Calculations on a Bi substitutional on Fe (BiFe) in iron indium selenide (I-4, No. 82) (site fraction 1/5) with BEEF-vdW yield a total magnetic moment per cell of 15 Bohr magnetons and a maximum site-projected spin moment of 3.172 Bohr magnetons.
With BLYP, we obtain for Na2OsRuF12 (C2, No. 5) a total magnetic moment per atom of 0.38 μB/atom.
Calculations on a (10-10) film of Cu7Zn2 (about 12 Å thick, with Ni for the outermost Cu) with r2SCAN meta-GGA yield a near-Fermi-level density of states (DOS, window half-width ≈ 0.2 eV) of 0.403 states/eV per atom.
Calculations on ZnAlAsS (R3m, No. 160) with r2SCAN meta-GGA yield a formation energy of -0.81 eV/atom.
Calculations on SrCuF4 (I4/mcm, No. 140) with MN15 (remark: doubtful) yield a theoretical maximum gap around the Fermi energy of 6.783 eV.
With HSE06 hybrid DFT, we obtain for a (100) slab of NaAgN2O4 (Fdd2, No. 43) (thickness t = 3.8 Å) a CBM depth below vacuum of 2.75 eV.
With r2SCAN meta-GGA, we obtain for the (100) surface of RbLiCl2 (Cmcm) (4.1 Å film) a γ_surf of 0.24 J/m2.
With r2SCAN meta-GGA, we obtain for the (0001) surface of Ni3Au2In2 (R-3m) (20.0 Å film) a γ_surf of 1.19 J/m2.
Calculations on Cs2Mg2Zn6As3P3 (C2) with r2SCAN meta-GGA yield a formation energy of -0.52 eV/atom.
With HISS, we obtain for a (001) slab of IrAsTe (P2_13, No. 198) (thickness t = 12.3 Å) a theoretical E_g^dir of 1.120 eV.
With HSE06 hybrid DFT, we obtain for NaSr4B3N6 (Im-3m, No. 229) a theoretical maximum gap around the Fermi energy of 3.108 eV and a theoretical occupied-unoccupied gap of 3.108 eV.
With PET-OMat-S (machine-learned potential), we obtain for Co8Al3Si5 (P1, No. 1) a B_0 of 194 GPa.
Calculations on a Si substitutional on Al (SiAl) (6-fold site) in Y3Pd2Al7 (R-3m, No. 166) (3.57% Si doping) with r2SCAN meta-GGA yield a near-Fermi-level density of states (DOS, window half-width ≈ 0.4 eV) of 0.444 states/eV per atom.
With HSE06 hybrid DFT, we obtain for a (100) slab of CaPdCuGa2 (I-4m2, No. 119) (thickness t = 6.4 Å) (remark: doubtful: it includes the strain energy of another functional's geometry) a γ_surf of 1.01 J/m2.
With r2SCAN meta-GGA, we obtain for neutral Pd on the La site (PdLa) (12-fold site) in La2Pd5Si2 (P4/mmm, No. 123) (36-atom supercell) a mean outward relaxation of the nearest neighbours around the defect of -0.110 Å and a largest host-atom relaxation distance of 0.132 Å.
Calculations on a (110) slab of CaMgLaAg (P4mm, No. 99) (thickness t = 10.6 Å) with HISS+SOC yield a near-Fermi-level density of states (DOS, window half-width ≈ 0.2 eV) of 0.702 states/eV per atom.
Calculations on ZnCu3Sn3SiP8 (C2, No. 5) with r2SCAN meta-GGA yield a near-Fermi-level density of states (DOS, window half-width ≈ 0.4 eV) of 0.420 states/eV per atom and a ΔH_mix relative to Zn4Sn3SiP8 (C2) and Cu4Sn3SiP8 (C2) of 13.46 meV/atom.
With DFT-LDA, we obtain for a (100) slab of SrAu2ZnSn (I-4m2, No. 119) (thickness t = 6.6 Å) (remark: doubtful: it includes the strain energy of another functional's geometry) a γ_surf of 1.12 J/m2.
Calculations on Ca2BiF (P4/nmm, No. 129) with HSE06 hybrid DFT yield a theoretical E_g^dir of 1.730 eV.
With HSE06 hybrid DFT, we obtain for a (010) slab of beta-UCdO4 (thickness t = 14.1 Å) a theoretical energy band gap of 3.84 eV.
With r2SCAN meta-GGA, we obtain for W2GeSi3 (P21/m) a lattice parameter along the a axis of 4.564 Å, a unit-cell edge length b of 4.581 Å and a length of lattice vector c of 7.932 Å.
Calculations on a neutral Sb-site vacancy (VSb) (site 4 of 6) in In3Ga4AsSb6 (Cm, No. 8) (vs. pure elements, 42 atoms/cell) with vdW-DF-cx (remark: doubtful: it includes the strain energy of another functional's geometry) yield a ΔE_f of 2.19 eV.
Calculations on a (0001) slab of TaW2Mo2 (R-3m, No. 166) (thickness t = 9.1 Å) with r²SCAN+SOC yield a near-Fermi-level density of states (DOS, window half-width ≈ 0.2 eV) of 0.769 states/eV per atom.
Calculations on Ge substituting for V in YVO4 (I41/amd) (1 in 6) with GGA-PBEsol yield a total magnetic moment per cell of 1.001 Bohr magnetons and a maximum site-projected spin moment of 0.143 Bohr magnetons.
With GGA-PBEsol, we obtain for an In substitutional on Al (InAl) in Co2Al2Si (P-3m1, No. 164) (site fraction 1/12) an energy of substitution of 1.21 eV.
With vdW-DF-cx, we obtain for the (11-20) surface of PdTe (R3m) (22.1 Å film) a near-Fermi-level density of states (DOS, window half-width ≈ 0.2 eV) of 0.427 states/eV per atom.
Calculations on a (001) slab of AlBiS2 (P2/c, No. 13) (thickness t = 11.8 Å) with HSE06 hybrid DFT (remark: doubtful) yield a vacuum work function of 4.51 eV.
Calculations on a neutral Ni-on-Zn antisite (next to 10 Zn) in YNiZn11 (P-1) (26-atom cell, from the pure elements) with WC (remark: doubtful: it includes the strain energy of another functional's geometry) yield a ΔE_f of -0.37 eV.
With r2SCAN meta-GGA, we obtain for a neutral Se vacancy (site 8 of 8) in Cd5Zn3Se8 (Cm) (32-atom cell, from the pure elements) a ΔE_f of 3.00 eV.
Calculations on a Li substitutional on Mg (LiMg) in MgCd3SSe3 (Cm, No. 8) (site fraction 1/4) with r2SCAN meta-GGA yield a lattice parameter along the a axis of 15.76 Å, a unit-cell edge length b of 4.239 Å, a length of lattice vector c of 7.333 Å, an avg. dopant–NN distance (4 neighbors) of 2.528 Å and a relative variation of the volume per atom of -0.745 %.
With r²SCAN+SOC, we obtain for HfZr2NbN4 (R3m, No. 160) a theoretical energy band gap of 0.00 eV.
Calculations on a (001) slab of perovskite-type cadmium metagermanate (thickness t = 10.5 Å) with HSEsol+SOC yield an E_vac − E_VBM of 7.57 eV.